Calculated properties

W_6 on unpassivated Si(100) p(2×2) (buckled-dimer reconstruction), lowest form found, unreacted with the surface
functional: r2SCAN+rVV10
remark: this method missed its lab check; an atom lies within the surface; rests on an intact structure that is metastable against reacting with the surface
excess energy per atom relative to the bulk metal: 1.77 eV
cohesive energy per atom of the adsorbed cluster, including its bonding to the surface, vs. free atoms (positive = bound): 6.59 eV
fragmentation energy into adsorbed clusters of 4 and 2 atoms: 1.91 eV
fragmentation energy into adsorbed clusters of 3 and 3 atoms: 2.79 eV

Ni2 on S-deficient monolayer MoS₂ (freestanding, one S vacancy per 16 top S sites), lowest form found, unreacted with the surface
functional: GGA-PBEsol
remark: the same calculation in r2SCAN+rVV10 missed its lab check; a cluster changed between flat and heaped in this method
excess energy per atom relative to the bulk metal: 0.98 eV
cohesive energy per atom of the adsorbed cluster, including its bonding to the surface, vs. free atoms (positive = bound): 4.48 eV

supported Fe_4 cluster on bare m-HfO₂(-111), lowest form found, unreacted with the surface
functional: r2SCAN+rVV10
remark: this method missed its lab check
excess energy per atom relative to the bulk metal: 1.87 eV
cohesive energy per atom of the adsorbed cluster, including its bonding to the surface, vs. free atoms (positive = bound): 3.01 eV
fragmentation energy into adsorbed clusters of 2 and 2 atoms: 1.75 eV

Pd_2 on clean Ti-terminated TiN(111), lowest form found, unreacted with the surface
functional: GGA-PBEsol
remark: the same calculation in r2SCAN+rVV10 missed its lab check; includes a change of the slab's own moment; the slab's magnetism may be an artefact
excess energy per atom relative to the bulk metal: -0.67 eV
cohesive energy per atom of the adsorbed cluster, including its bonding to the surface, vs. free atoms (positive = bound): 5.12 eV

4-atom iridium cluster supported on β-Si₃N₄(10-10) bearing 4.5 NH₂ and 4.5 NH per square nanometre, lowest form found, unreacted with the surface
functional: r2SCAN+rVV10
remark: this method missed its lab check; a lower flat form between the capping groups may have been missed; rests on an intact structure that is metastable against reacting with the surface
excess energy per atom relative to the bulk metal: 3.13 eV
cohesive energy per atom of the adsorbed cluster, including its bonding to the surface, vs. free atoms (positive = bound): 4.45 eV
fragmentation energy into adsorbed clusters of 2 and 2 atoms: 3.93 eV

Co_6/θ-TaN(0001) with 1 ML NH occupying the next N sites, lowest form found, unreacted with the surface
functional: r2SCAN+rVV10
remark: this method missed its lab check; rests on an intact structure that is metastable against reacting with the surface; the program warned about an electronic state; the slab's magnetism may be an artefact; an idealized termination; the reference is hcp Co, though this method puts fcc lower
excess energy per atom relative to the bulk metal: 2.02 eV

Co_2 on clean TiC(100), lowest form found, unreacted with the surface
functional: r2SCAN+rVV10
remark: this method missed its lab check; the reference is hcp Co, though this method puts fcc lower
excess energy per atom relative to the bulk metal: 1.49 eV

adsorbed tantalum cluster of 4 atoms on single-layer WSe₂, lowest form found, unreacted with the surface
functional: GGA-PBEsol
remark: the same calculation in r2SCAN+rVV10 missed its lab check
excess energy per atom relative to the bulk metal: 3.40 eV
cohesive energy per atom of the adsorbed cluster, including its bonding to the surface, vs. free atoms (positive = bound): 5.53 eV

5-atom Ir cluster on the Ti(0001) surface, lowest form found, unreacted with the surface
functional: GGA-PBEsol
remark: the same calculation in r2SCAN+rVV10 missed its lab check; a larger cell may hold a lower, longer shape; the program warned about an electronic state; the slab's magnetism may be an artefact
excess energy per atom relative to the bulk metal: -0.80 eV
cohesive energy per atom of the adsorbed cluster, including its bonding to the surface, vs. free atoms (positive = bound): 9.18 eV
fragmentation energy into adsorbed clusters of 3 and 2 atoms: 0.15 eV

2-atom Ir cluster on the Pt(111) surface, lowest form found, unreacted with the surface
functional: r2SCAN+rVV10
remark: this method missed its lab check; the program warned about an electronic state
excess energy per atom relative to the bulk metal: 2.05 eV
cohesive energy per atom of the adsorbed cluster, including its bonding to the surface, vs. free atoms (positive = bound): 5.52 eV

supported Ru_5 cluster on bare m-ZrO₂(-111), lowest form found, unreacted with the surface
functional: rev-vdW-DF2
remark: the same calculation in r2SCAN+rVV10 missed its lab check
excess energy per atom relative to the bulk metal: 2.42 eV
cohesive energy per atom of the adsorbed cluster, including its bonding to the surface, vs. free atoms (positive = bound): 4.74 eV
fragmentation energy into adsorbed clusters of 3 and 2 atoms: 3.49 eV

supported Co_5 cluster on bare β-phase Mo₂N(001), lowest form found, unreacted with the surface
functional: r2SCAN+rVV10
remark: this method missed its lab check; rests on an intact structure that is metastable against reacting with the surface; the slab's magnetism may be an artefact; the reference is hcp Co, though this method puts fcc lower
excess energy per atom relative to the bulk metal: 0.85 eV

4-atom Co cluster on the Al(111) surface, lowest form found, unreacted with the surface
functional: r2SCAN+rVV10
remark: this method missed its lab check; a larger cell may hold a lower, longer shape; rests on an intact structure that is metastable against reacting with the surface; the reference is hcp Co, though this method puts fcc lower
excess energy per atom relative to the bulk metal: 1.05 eV

Pd 2-atom cluster on the bare (001) face of tetragonal W₂N (β-Mo₂N-type), lowest form found, unreacted with the surface
functional: r2SCAN+rVV10
remark: this method missed its lab check; rests on an intact structure that is metastable against reacting with the surface; the slab's magnetism may be an artefact; this method wrongly makes the bulk metal magnetic; the flat form may be barely stable, or a saddle; the surface is metastable, as it has a lower form
excess energy per atom relative to the bulk metal: 0.22 eV

cluster of 5 ruthenium atoms on the (101) face of α-cristobalite SiO₂ bearing 4.9 NH₂ groups per square nanometer, lowest form found, unreacted with the surface
functional: GGA-PBEsol
remark: the same calculation in r2SCAN+rVV10 missed its lab check; may include a change of the surface itself; a cluster changed between flat and heaped in this method; the surface is metastable, as it has a lower form
excess energy per atom relative to the bulk metal: 3.24 eV
cohesive energy per atom of the adsorbed cluster, including its bonding to the surface, vs. free atoms (positive = bound): 4.53 eV

Au_2 cluster on a 1T-HfS₂ monolayer, lowest form found, unreacted with the surface
functional: rev-vdW-DF2
remark: the same calculation in r2SCAN+rVV10 missed its lab check
excess energy per atom relative to the bulk metal: 1.53 eV
cohesive energy per atom of the adsorbed cluster, including its bonding to the surface, vs. free atoms (positive = bound): 1.84 eV

a 6-atom Mo cluster on monolayer MoTe2, lowest form found, unreacted with the surface
functional: GGA-PBEsol
remark: the same calculation in r2SCAN+rVV10 missed its lab check; rests on an intact structure that is metastable against reacting with the surface
excess energy per atom relative to the bulk metal: 2.64 eV
cohesive energy per atom of the adsorbed cluster, including its bonding to the surface, vs. free atoms (positive = bound): 4.48 eV
fragmentation energy into adsorbed clusters of 4 and 2 atoms: 4.94 eV
fragmentation energy into adsorbed clusters of 3 and 3 atoms: 5.57 eV

Cu_2 on clean InP(110), lowest form found, unreacted with the surface
functional: rev-vdW-DF2
remark: the same calculation in r2SCAN+rVV10 missed its lab check; rests on an intact structure that is metastable against reacting with the surface
excess energy per atom relative to the bulk metal: 0.77 eV
cohesive energy per atom of the adsorbed cluster, including its bonding to the surface, vs. free atoms (positive = bound): 2.82 eV

Ag_6 on unpassivated Ge(100) p(2×2) (buckled-dimer reconstruction), lowest form found, unreacted with the surface
functional: rev-vdW-DF2
remark: the same calculation in r2SCAN+rVV10 missed its lab check
excess energy per atom relative to the bulk metal: 0.39 eV
cohesive energy per atom of the adsorbed cluster, including its bonding to the surface, vs. free atoms (positive = bound): 2.37 eV
fragmentation energy into adsorbed clusters of 4 and 2 atoms: 0.41 eV
fragmentation energy into adsorbed clusters of 3 and 3 atoms: 0.42 eV

Rh_4 on clean RuO₂(110), lowest form found, unreacted with the surface
functional: GGA-PBEsol
remark: the same calculation in r2SCAN+rVV10 missed its lab check; the slab's magnetism may be an artefact; its magnetic state differs between methods
excess energy per atom relative to the bulk metal: 1.58 eV
cohesive energy per atom of the adsorbed cluster, including its bonding to the surface, vs. free atoms (positive = bound): 5.09 eV
fragmentation energy into adsorbed clusters of 2 and 2 atoms: 2.13 eV

Co(0001)-supported Co2 cluster, lowest form found, unreacted with the surface
functional: r2SCAN+rVV10
remark: this method missed its lab check; the reference is hcp Co, though this method puts fcc lower
excess energy per atom relative to the bulk metal: 0.87 eV

5-atom Co cluster on the Mo(110) surface, lowest form found, unreacted with the surface
functional: r2SCAN+rVV10
remark: this method missed its lab check; its magnetic state differs between methods; the reference is hcp Co, though this method puts fcc lower
excess energy per atom relative to the bulk metal: 0.36 eV

4-atom Cu cluster on the Ru(0001) surface, lowest form found, unreacted with the surface
functional: r2SCAN+rVV10
remark: this method missed its lab check
excess energy per atom relative to the bulk metal: 0.24 eV
cohesive energy per atom of the adsorbed cluster, including its bonding to the surface, vs. free atoms (positive = bound): 3.89 eV
fragmentation energy into adsorbed clusters of 2 and 2 atoms: 0.59 eV

a 2-atom Co cluster on Ir(111), lowest form found, unreacted with the surface
functional: r2SCAN+rVV10
remark: this method missed its lab check; the reference is hcp Co, though this method puts fcc lower
excess energy per atom relative to the bulk metal: 0.77 eV